AlCpCl adsorbed on Al-terminated RuAl(100) | r2SCAN+rVV10//rev-vdW-DF2 (remark: the same calculation in rev-vdW-DF2 missed its lab check) | formation energy (against Al(s), CH4(g), HCl(g) and H2(g)) 4.27 eV
cyclic surface species [C(CH(CH3)2)CHCH2C(CH3)CHCH] on Ru(10-15) | rev-vdW-DF2 (remark: this method missed its lab check) | formation energy (against CH4(g) and H2(g)) 5.57 eV
V_O+2H complex in a-InGaZnO (In:Ga:Zn = 1:4:1), site-averaged, Fermi level at the conduction band minimum (n-type limit), ½O2 and ½H2 references | hybrid DFT (HSE06) (remark: a learned potential made the glass; not checked against measurements) | formation energy (charge +2) 3.66 eV | formation energy (charge 0) 4.02 eV
interstitial Cl in amorphous In-Zn oxide (In:Zn = 1:3), mean over sites, Fermi level at the conduction band minimum, against ½Cl2 | DD-PBE0 (remark: a learned potential made the glass; not checked against measurements) | formation energy (charge -1) -0.52 eV